r2SCAN+rVV10 predicts that Cs2LiAlCl6 (P-3m1) has a B0 of 20 GPa.